DFT results

Within SevenNet-0 (machine-learned potential), PtMgBaGe2 (I-4m2) is found to have a cell volume per atom of 22.3 Å3/atom. A (010) slab of Sb3Te2Se2 (C2/m) (10.7 Å thick film) was studied in PBEsol, where its N(E) within ~0.2 eV of E_F equals 0.297 states/eV per atom. Al4InRh5 (P4/mmm) was studied in HSE06, where its N(E) within ~0.4 eV of E_F equals 0.190 states/eV per atom. A neutral V-on-Ge antisite (6-fold site) in V10Ge7 (P-31m) (34-atom cell) was studied in r2SCAN, where its N(E) within ~0.4 eV of E_F equals 0.739 states/eV per atom. The (110) surface of Co4ZnGa3 (P4/mmm) (4.0 Å film) was studied in HISS, where its magnetic moment equals 0.85 μB/atom. Within PBEsol, Al3NiMn2 (P4/mmm) is found to have a N(E) within ~0.2 eV of E_F of 0.494 states/eV per atom, a spin polarization around the Fermi energy of -29.51 % and a maximum spin magnetic moment on a single atom of 2.162 μ_B. The (101) surface of Y5Sc4In4 (I4/m) (13.2 Å film) was studied in LDA, where its N(E) within ~0.2 eV of E_F equals 1.278 states/eV per atom. A (110) slab of LaK2O6At (Fm-3m) (9.2 Å thick film) was studied in r2SCAN, where its calculated VBM–CBM gap equals 0.55 eV. Within LDA, the (100) surface of CaMnOS (Cmc21) (9.4 Å film) (remark: not the ground state) is found to have an E_vac − E_CBM of 3.09 eV. Within PBEsol, a (111) slab of Al3Tm (Pm-3m) (4.8 Å thick film) is found to have a N(E) within ~0.2 eV of E_F of 2.769 states/eV per atom, a spin polarization around the Fermi energy of -68.97 % and a maximum spin magnetic moment on a single atom of 1.236 μ_B. The (100) surface of Ta2Pd4Au3 (C2/m) (8.4 Å film) was studied in MS1 (remark: doubtful: it includes the strain energy of another functional's geometry), where its surface energy γ equals 2.36 J/m^2. Zr3TaC2N2 (R-3m) was studied in r2SCAN+SOC, where its calculated VBM–CBM gap equals 0.00 eV. A neutral Cu antisite on the S site (Cu_{S}) in ZnCu2GeS2Se2 (Fmm2) (relative to the pure elements, supercell of 40 atoms) was studied in PBEsol (remark: doubtful), where its formation enthalpy equals 3.08 eV. A neutral Ti antisite on the Zr site (Ti_{Zr}) (site 2 of 2) in a sheet of PdTiZr2Te8 (supercell size: 36 atoms) was studied in r2SCAN, where its vertical distance between the top and bottom atoms equals 3.594 Å, its average outward movement of the atoms coordinating the defect site equals -0.124 Å and its largest displacement of a host atom equals 0.300 Å. Within MS1, a (110) slab of AgAuYMg (F-43m) (9.7 Å thick film) is found to have an electron work function of 3.35 eV. Ge-site Ga (Ga_{Ge}) (site 4 of 6) in Ge3C4 (Cm) (site fraction 1/18) was studied in HSE12s, where its N(E) within ~0.4 eV of E_F equals 0.132 states/eV per atom.